amorphous InGaZnO4 cooled from the melt at 270 K/ps, 12 non-hydroxyl O atoms (those within 4 Å of the defect) at interstitial H (charge +1; as a hydroxyl; nearest metals Zn at 2.3 Å, Zn at 2.4 Å, Ga at 2.5 Å, Ga at 2.8 Å and In at 3.2 Å) by r2SCAN (remark: not checked against measurements; a learned potential made the glass; without the cell's charged background, about 0.2 eV higher per unit of positive charge) => mean initial-state O 1s binding-energy shift (relative to the same atoms without the defect) 0.26 eV